compound & space group & theory & result \\
\hline
tetragonal VPd9Sb2 & No. 123 & DFT-r2SCAN & formation energy -0.33 eV/atom \\
monoclinic KNaZnTe2 & No. 15 & r2SCAN+rVV10 & electrons per atom (filled shells, K 3p) 6.0; band centre from the valence band top (filled shells, K 3p) -14.05 eV; electrons per atom (filled shells, Zn 3d) 10; band centre from the valence band top (filled shells, Zn 3d) -6.49 eV; electrons per atom (filled shells, Te 5s) 1.8; band centre from the valence band top (filled shells, Te 5s) -10.22 eV \\
rhombohedral CaMnIn2Cl6 & No. 148 & r2SCAN+U+rVV10 & electron effective mass 0.73 m_e \\
rhombohedral Cs3Pm3PaS8 & No. 166 & r2SCAN+rVV10 & nearest neighbours (Pa–S) 2.75 Å; nearest neighbours (Pm–S) 2.82 Å; nearest neighbours (Cs–S) 3.50 Å \\